DFT results

crystal & method & remark & result & lab value \\
\hline
Nb₃Si(110)/Sr₃BiN(110) contact, coincidence cell 2 & r2SCAN+rVV10 with HSE06 band edges & this method failed a lab check: a barrier's change between two metals on one substrate & n-type Schottky barrier height -0.344 eV & - \\
PtGe₂(110)/B₆P(101̄1) contact & r2SCAN+rVV10 with HSE06 band edges & this method failed a lab check: a barrier's change between two metals on one substrate & n-type Schottky barrier height 1.84 eV; p-type Schottky barrier height 1.37 eV & - \\
graphite/single-layer ZrSe₃ contact & r2SCAN+rVV10 with HSE06 band edges & this method failed a lab check: a barrier's change between two contacts, against spectra & n-type Schottky barrier height 0.381 eV; p-type Schottky barrier height 0.843 eV & - \\
hexagonal Co(0001)/Mg₄Ta₂O₉(0001) contact & r2SCAN+rVV10 with HSE06 band edges & this method failed a lab check: a barrier's change between two metals on one substrate & n-type Schottky barrier height 3.13 eV; p-type Schottky barrier height 2.75 eV & - \\
Cu₃Al(100)/trigonal SiO₂(011̄1) contact & r2SCAN+rVV10 with HSE06 band edges & this method failed a lab check: a barrier's change between two metals on one substrate & n-type Schottky barrier height 3.41 eV; p-type Schottky barrier height 4.46 eV & - \\
TiN/Si(110) Schottky contact & r2SCAN with HSE06 band edges & this method failed a lab check: a barrier's change between two nitrides or other such compounds on Si or Ge & n-type Schottky barrier height 0.421 eV; p-type Schottky barrier height 0.698 eV & TiN on Si: Schottky barrier for electrons = 0.55 eV ((100) face, n-type, I-V), Schottky barrier for holes = 0.57 eV ((111) face, p-type, I-V) \\
Au(100)/In₄Sn₃O₁₂(001) contact & r2SCAN+rVV10 with HSE06 band edges & this method failed a lab check: a barrier's change between two metals on one substrate & n-type Schottky barrier height 0.293 eV; p-type Schottky barrier height 2.49 eV & - \\
Fm-3m HoAs(100) on Cmcm NaAlF4(010) & r2SCAN+rVV10 with HSE06 band edges & this method failed a lab check: a barrier's change between two metals on one substrate; 4f levels left out & n-type Schottky barrier height 2.72 eV; p-type Schottky barrier height 6.57 eV & - \\
Pm-3m TmAu(100) on P63mc ZnO(10-10) & r2SCAN+rVV10 with HSE06 band edges & this method failed a lab check: a barrier's change between two metals on one substrate; 4f levels left out & n-type Schottky barrier height -0.173 eV; p-type Schottky barrier height 2.69 eV & - \\
Au/ZnS(001) Schottky contact & r2SCAN with HSE06 band edges & this method failed a lab check: a barrier's change between two contacts on one III–V crystal; this method failed a lab check: a barrier's change between two nitrides or other such compounds on Si or Ge & n-type Schottky barrier height 1.67 eV; p-type Schottky barrier height 1.69 eV & Au on ZnS: Schottky barrier for electrons = 2 eV (298 K, vacuum-cleaved surface, photoresponse) \\
In(101)/Ge(100) contact, coincidence cell 2 & r2SCAN+rVV10 with HSE06 band edges & this method failed a lab check: a barrier's change between two metals on one substrate & n-type Schottky barrier height 0.704 eV; p-type Schottky barrier height -0.0333 eV & In on Ge: Schottky barrier for electrons = 0.64 eV (300 K) \\
Ti(0001)/CdZnTe₂(001) [zincblende (100)] contact, coincidence cell 4 & r2SCAN+rVV10 with HSE06 band edges & this method failed a lab check: a barrier's change between two metals on one substrate & n-type Schottky barrier height 0.694 eV; p-type Schottky barrier height 0.835 eV & - \\
Mo₂B(001)/Ge(100) contact & r2SCAN+rVV10 with HSE06 band edges & this method failed a lab check: a barrier's change between two metals on one substrate & n-type Schottky barrier height 0.563 eV; p-type Schottky barrier height 0.107 eV & - \\
Fm-3m Pt(111) on R-3c GaF3(0001) & r2SCAN+rVV10 with HSE06 band edges & this method failed a lab check: a barrier's change between two metals on one substrate & n-type Schottky barrier height 3.02 eV; p-type Schottky barrier height 4.74 eV & - \\
NiAl(110)/BeS(110) contact & r2SCAN+rVV10 with HSE06 band edges & this method failed a lab check: a barrier's change between two metals on one substrate & n-type Schottky barrier height 1.44 eV; p-type Schottky barrier height 2.64 eV & - \\
PtSb(101̄0)/NaH(100) contact, coincidence cell 2 & r2SCAN+rVV10 with HSE06 band edges & this method failed a lab check: a barrier's change between two metals on one substrate & n-type Schottky barrier height 3.38 eV; p-type Schottky barrier height 1.51 eV & - \\